formula & space group & system & theory & remark & result \\
\hline
gaseous Zr(MeCp)⁻ & - & triplet, anion of: (methylcyclopentadienyl)zirconium & B2GP-PLYP-D3(BJ)//ωB97X-D3(BJ) & - & electronic energy of the S = 2 state relative to the S = 1 state 0.34 eV \\
breaking of the In-P bond in a cluster model of InP, In(OH)2(H2O)-PH2, on reaction with HCl in the aqueous phase & - & pathway with the new ligand coordinating to the metal first, 3 additional explicit waters, preformed etchant complex at 1 mol/L & ωB97M-V/C-PCM//B3LYP-D4 & this method missed its lab check; includes the metal's uptake of water; the metal may hold too few waters & ΔG of the product complex vs. separated reactants (25 °C) -63.8 kJ/mol \\
a-Al2O3 (7.2 OH/nm²) & - & F atom (in a molecule with no bond to the surface; bonded to C; one of 3 alike) of intact adsorbed CF3COOH, areal coverage of 0.90 per square nanometer & PBEsol ΔSCF on r2SCAN+rVV10 geometries & not checked against measurements; one small patch, and a learned potential made the glass; the surface is metastable, as it has a lower form; at best metastable, as a reacted form is lower & ΔEB(F 1s) relative to C-bonded F in CF3COOH gas -1.07 eV \\
aqueous-phase hydrolysis of the Si–O linkage in Si(OSiH3)2(CH3)-OSiH3, a cluster mimicking a low-dielectric-constant organosilicate, with the assistance of HF & - & direct reaction in 1 M etchant without forming an adduct, 3 extra explicit solvent waters & r2SCAN-D4/SMD//B3LYP-D4 & this method missed its lab check; the change with temperature is unreliable & log10 of the per-bond transition state theory rate in s⁻¹ at 80 °C in 1 M etchant -2.8 \\
CH3CH2CH2CH2_ads on iridium (111) & - & - & rev-vdW-DF2 & - & minimum adsorbate–surface C–Ir distance 2.14 Å; adsorbate C–C bond length 1.52 Å; d(C–H) in the adsorbate 1.14 Å \\
unpassivated Cu(111) surface & - & reaction W(CO)6 → W(CO)5* + CO* (dissociative adsorption), 0.88 nm² slab cell & RPBE//r2SCAN+rVV10 & r2SCAN+rVV10 missed its lab check on barriers; a barrierless path may exist & ΔE‡ (from the adsorbed state) 0.07 eV; ETS relative to separated reactants 2.01 eV; activation energy for the back reaction 1.27 eV; ΔE‡_overall, largest rise from any state to a subsequent one 2.01 eV \\
gas-phase dissociative electron attachment e⁻ + GeCl2(NEt2) → GeCl2⁻ + NEt2 & - & - & r2SCAN-D4//ωB97X-D3(BJ) & not checked against measurements & thermodynamic threshold energy at 0 K -0.30 eV \\
the gas-phase reaction Al(CH3CH(CH3)O)(CH3)2 + Si(OCH3)(OSiH3)3 → Al(OSi(OSiH3)3)(CH3CH(CH3)O)(CH3) + C2H6 & - & second reactant: a molecular model of a methoxy group; surface modeled: silica & r2SCAN-D4//ωB97X-D3(BJ) & not checked against measurements & activation enthalpy ΔH‡ at 298 K for the singlet pathway from isolated reactants 120.2 kJ/mol \\
a-SiO2 (4.1 OH/nm²) & - & reaction O-H* + Ru(EtCp)2 → O-Ru(EtCp)* + EtCpH (Ru(EtCp)2 = bis(ethylcyclopentadienyl)ruthenium) at a full inhibitor layer of methanesulfonic acid (bound by MeSO3H + OH* → CH3SO3* + H2O; 3.4 per nm²), lateral cell area: 1.45 nm² & HSE06-D3(BJ)//r2SCAN+rVV10 & not checked against measurements; a spectator ligand has slipped on or left its metal; one patch of a glass that a learned potential made; the slab has a lower form & ETS relative to the separated reactants 3.17 eV; barrier height measured from the adsorbed state 4.01 eV; ΔEr for forming the adsorbed products from the non-interacting reactants 3.20 eV \\
a-SiN:H with 20 at.% H (Si44N62H26 model) & - & one H2 molecule, at the critical doorway of a single cell, a ring made of 10 Si and 10 N, centred 1.52 Å from the nearest atom in the unperturbed glass structure, closest approach (H–H) of 1.73 Å & r2SCAN+rVV10 & not checked against measurements; the glass is a bond-switching model & activation energy for permeation, from the gas phase to the top of the easiest path through the glass 0.60 eV; activation energy for diffusion, from the most stable site to the top of the easiest path through the glass 0.67 eV; ΔE_ZPE for the barrier to permeation 0.15 eV \\
decomposition of chemisorbed or physisorbed TiHF to surface-bound TiH and F on N/Ti-terminated TiN(100) & - & - & rev-vdW-DF2 & - & titanium-fluorine distance in the activated complex (bond being broken) 3.86 Å; ν‡ (magnitude of the imaginary frequency, fixed slab) 31 cm^-1; net atomic Bader charges summed over the adsorbate in the transition state -0.23 e; zero-point energy contribution to the forward activation barrier -0.01 eV \\
amorphous InGaZnO4 (cooled at 270 K/ps) & - & In atom (neighbours O at 2.09, 2.16, 2.21, 2.24 and 2.25 Å; H at 1.97 Å; nearest metal In at 3.19 Å; 1.97 Å from the defect) at an O vacancy holding one H (charge 0; as H on metal; the missing O was bonded to 2 In and 1 Ga; nearest metals In at 2.0 Å, Zn at 2.2 Å, Zn at 2.6 Å, Zn at 2.7 Å and Ga at 2.9 Å) & LAK on r2SCAN geometries & a learned potential made the glass; it may ionize in a larger cell & s-channel spin population in the atom's projector augmented-wave sphere 0.001 electrons; p-orbital spin population in the atom's PAW sphere 0.003 electrons; d spin density integrated over the atom's PAW sphere 0.002 electrons \\
amorphous Ga-Zn-O with Ga:Zn = 1:1 & - & O atom (bonded to 1 Ga and 3 Zn; 3.53 Å from the defect) at interstitial H (charge -1; as a hydroxyl; nearest metals Zn at 2.5 Å, Ga at 2.6 Å, Zn at 2.6 Å, Zn at 2.6 Å and Zn at 2.6 Å) & r2SCAN & such values missed their lab check; a learned potential made the glass; it may ionize in a larger cell; metals trap two of the electrons, and in HSE06 such forms are almost never as stable as charge +1; includes a lasting rearrangement of the glass & ¹⁷O C_Q 3.45 MHz; asymmetry parameter η of the electric field gradient tensor 0.85 \\
α-pentatantalum trisilicide & - & r2SCAN-optimized geometry & HSE06 & - & Fermi velocity averaged over the Fermi surface 6.45 ×10⁵ m/s \\
gaseous LaH3⁻ & - & doublet, anion of: lanthanum trihydride & ωB97X-D3(BJ) & - & distance from central La to ligand H 2.214 Å; θ(H–La–H) 110 ° \\
Ru(0001) (clean surface) & - & Mo atom (in Cl3MoO; bonded to O and 3 Cl, and to 2 Ru of the surface) of the adsorbed product of the step MoOCl4 → MoOCl3* + Cl*, areal coverage of 0.99 per square nanometer & RPBE ΔSCF on r2SCAN+rVV10 geometries & not checked against measurements; the product may have lower forms; less sure for a transition metal in a compound & Mo 3d5/2 XPS chemical shift with respect to Mo bound to O and 4 Cl in gas-phase MoOCl4, aligned to the vacuum level by adding the adsorbate-free surface's work function -6.02 eV \\
gas-phase negative ion formation via e⁻ + RuF3(NH2) → RuF2(NH2) + F⁻ & - & - & ωB97M-V//ωB97X-D3(BJ) & not checked against measurements; a ground state's spin is unsure & thermodynamic threshold energy at 0 K 0.00 eV \\
monoclinic hafnium oxide & P21/c & Li_i defect, total magnetic moment 0 μB for q = +1 and 1 μB for q = 0 & HSE06 & one charge is never the lowest (negative U); from an extrapolated curve; such values missed their lab check & relaxation energy in charge state 0, from the equilibrium geometry of charge state +1 0.77 eV; Huang-Rhys parameter for charge state 0, from the relaxed geometry of charge state +1 20 \\
amorphous WO3 with 4.1 OH per nm² (a model of tungsten's native oxide) & - & H2 adsorbed, 1.46 nm² cell & optB88-vdW//r2SCAN+rVV10 & not checked against measurements; one patch of a glass that a learned potential made & molecular adsorption energy, E(surface + molecule) − E(surface) − E(molecule) -0.11 eV \\
zinc-blende aluminum phosphide & F-43m & B_i defect & r2SCAN with HSE06 band edges & a lower state may be missing & trap level Et − Ev (2+/+) 0.68 eV; trap depth Ec − Et (2+/+) 1.60 eV; trap level Et − Ev (+/0) 1.71 eV; trap depth Ec − Et (+/0) 0.57 eV; trap level Et − Ev (0/−) 2.16 eV; trap depth Ec − Et (0/−) 0.12 eV \\
Ti(OiPr)4 adsorbed on amorphous Si3N4 with 4.3 NH2 and 4.3 NH per nm² & - & molecularly adsorbed at 0.43 per nm² & RPBE-D3//r2SCAN+rVV10 & not checked against measurements; partly dissociated, with a bond stretched by over 18%; one small patch, and a learned potential made the glass; the surface is metastable, as it has a lower form; a bond of the surface opens & E_slab+ads − E_slab − E_ads,free -1.44 eV \\
bare Mo(110) slab & - & MoCl5 adsorbed on a full inhibitor layer of p-toluidine (bound by toluidine → C7H8N* + ½ H2; 2.0 per nm²), less one molecule per cell,, lateral cell area: 1.54 nm² & rev-vdW-DF2//r2SCAN+rVV10 & not checked against measurements & molecular adsorption energy, E(surface + molecule) − E(surface) − E(molecule) -5.12 eV \\
Rh & Fm-3m & free-standing 1.21 nm thick (110) film, 9 atomic layers & r2SCAN & magnetic here, unlike the bulk, perhaps spuriously; functionals differ widely on its moments & electronic density of states at the Fermi energy, N(EF) 1.30 states/(eV atom) \\
Σ59 (7-13)[11-2] symmetric tilt grain boundary in fluorite NiSi2 & - & - & RPBE & not checked against measurements & GB energy 0.905 J/m^2 \\